{"compound": "RbKPbO3", "space_group": "#15", "method": "DFT-r2SCAN", "mean Rb Bader volume [Å^3]": 27.5, "mean K Bader volume [Å^3]": 19.5, "mean Pb Bader volume [Å^3]": 17.5, "mean O Bader volume [Å^3]": 18.0}
{"compound": "CsEuBrCl2", "space_group": "#127", "method": "r2SCAN+rVV10", "mean Cs Bader volume [Å^3]": 40.5, "mean Eu Bader volume [Å^3]": 20.2, "mean Br Bader volume [Å^3]": 43.1, "mean Cl Bader volume [Å^3]": 35.9}
{"compound": "FeCo", "space_group": "#164", "method": "DFT-r2SCAN", "mean Fe Bader volume [Å^3]": 11.0, "mean Co Bader volume [Å^3]": 11.7}
{"compound": "Ca6Au2Sn7", "space_group": "#12", "method": "DFT-r2SCAN", "mean Ca Bader volume [Å^3]": 15.7, "mean Au Bader volume [Å^3]": 28.0, "mean Sn Bader volume [Å^3]": 38.2}
{"compound": "C12H14O2", "space_group": "#2", "method": "r2SCAN+rVV10", "mean C Bader volume [Å^3]": 9.9, "mean H Bader volume [Å^3]": 6.1, "mean O Bader volume [Å^3]": 15.9}
{"compound": "RbAgMoO4", "space_group": "#11", "method": "DFT-r2SCAN", "mean Rb Bader volume [Å^3]": 27.3, "mean Ag Bader volume [Å^3]": 21.3, "mean Mo Bader volume [Å^3]": 11.1, "mean O Bader volume [Å^3]": 17.7}
{"compound": "La2YInO", "space_group": "#123", "method": "r2SCAN+rVV10", "mean La Bader volume [Å^3]": 25.1, "mean Y Bader volume [Å^3]": 19.6, "mean In Bader volume [Å^3]": 40.5, "mean O Bader volume [Å^3]": 12.6}
{"compound": "CuTcO4Br", "space_group": "C2/m", "method": "r2SCAN+U", "mean Cu Bader volume [Å^3]": 12.1, "mean Tc Bader volume [Å^3]": 11.1, "mean O Bader volume [Å^3]": 16.4, "mean Br Bader volume [Å^3]": 32.1}